Q: What does r²SCAN give for CuNi2Ag3Al2 (Pmm2)?
A: The unit cell dimension a is 4.330 Å, the length of lattice vector b is 5.580 Å, the c-axis length is 4.623 Å, the ρ is 8.302 g/cc, the mean nearest-neighbor separation is 2.613 Å and the average distance from Cu to its 12 nearest neighbors is 2.688 Å.

Task: estimate the r²SCAN result for Zr substituting for Mg in ilmenite-type MgGeO3 (R-3) (1 in 8).
Answer: unit cell dimension a 5.019 Å, c-axis length 13.80 Å, average distance from the dopant site to its 6 nearest neighbors 2.160 Å and change in average atomic volume 3.580 %

Task: estimate the r²SCAN result for a Sc substitutional on Hf (ScHf) in tetragonal HfPd2Ag (P4/mmm) (1 in 8).
Answer: unit cell dimension a 3.406 Å, c-axis length 5.810 Å, average distance from the dopant site to its 10 nearest neighbors 2.841 Å and change in average atomic volume -0.063 %

Q: What does r²SCAN+D3(BJ) give for monoclinic Hf2TiSe4Te2 (C2/m)?
A: The unit cell dimension a is 14.69 Å, the length of lattice vector b is 3.749 Å, the c-axis length is 8.993 Å, the ρ is 6.862 g/cc, the mean nearest-neighbor separation is 2.657 Å and the interaxial angle β in the conventional cell is 107.5 °.

Task: estimate the r²SCAN result for a Cd substitutional on Sc (CdSc) in monoclinic ScInGaN3 (Cc) (1 in 6).
Answer: unit cell dimension a 10.30 Å, length of lattice vector b 5.959 Å, c-axis length 5.376 Å, average distance from the dopant site to its 4 nearest neighbors 2.244 Å and change in average atomic volume 0.779 %

Task: estimate the r²SCAN result for monoclinic Ti3NbGe5Si3 (P2).
Answer: unit cell dimension a 4.933 Å, length of lattice vector b 8.490 Å and c-axis length 5.008 Å

Task: estimate the GGA-PBEsol result for YFe2CoC (P4/mmm).
Answer: unit cell dimension a 3.868 Å, c-axis length 3.880 Å, ρ 7.768 g/cc, mean nearest-neighbor separation 2.095 Å and average distance from Fe to its 2 nearest neighbors 1.934 Å

Q: What does GGA-PBEsol give for NpAl2 (Fd-3m)?
A: The unit cell dimension a is 7.644 Å.
Experimentally, NpAl2 (Fd-3m) has a = 7.785 Å (cubic Laves phase).

Q: What does r²SCAN give for a P substitutional on N (PN) (6-fold site) in tetragonal BaHfN2 (P4/nmm) (1 in 16)?
A: The unit cell dimension a is 4.147 Å, the c-axis length is 8.624 Å, the average distance from the impurity site to its closest neighbour is 2.423 Å and the change in average atomic volume is 3.498 %.

Q: What does r²SCAN give for tetragonal ordered ZnSe0.5Te0.5 (I-42d)?
A: The unit cell dimension a is 5.893 Å and the c-axis length is 11.76 Å.

Q: What does r²SCAN give for rhombohedral Al6C3N2 (R-3m)?
A: The unit cell dimension a is 3.256 Å and the c-axis length is 40.25 Å.
In the lab, it shows a = 3.248, c = 40.03 Å (X-ray diffraction).

Q: What does r²SCAN give for tetragonal LaAuIn5 (P4/mmm)?
A: The unit cell dimension a is 4.847 Å and the c-axis length is 7.636 Å.

Q: What does r²SCAN give for a Be substitutional on Ru (BeRu) in tetragonal perovskite SrRuO3 (I4/mcm) (1 in 8)?
A: The unit cell dimension a is 5.473 Å, the c-axis length is 7.937 Å, the average distance from the dopant site to its 6 nearest neighbors is 1.938 Å and the change in average atomic volume is -2.012 %.

Q: What does r²SCAN give for a Pt substitutional on Pd (PtPd) (next to 7 Au and 3 Pd) in orthorhombic BaPd5Au7 (Imm2) (10% Pt)?
A: The unit cell dimension a is 5.497 Å, the length of lattice vector b is 9.355 Å, the c-axis length is 9.353 Å, the average distance from the dopant site to its 10 nearest neighbors is 2.783 Å and the change in average atomic volume is 0.062 %.

Q: What does r²SCAN give for hexagonal Ba2AgAuSb2 (P-6m2)?
A: The unit cell dimension a is 4.827 Å and the c-axis length is 9.381 Å.

Q: What does r²SCAN give for Se substituting for Sb (next to 3 Al and 1 Ga) in Ga5Al3Sb8 (Cmm2) (1 in 16)?
A: The unit cell dimension a is 8.693 Å, the length of lattice vector b is 8.729 Å, the c-axis length is 12.21 Å, the average distance from the dopant site to its 4 nearest neighbors is 2.612 Å and the change in average atomic volume is -0.426 %.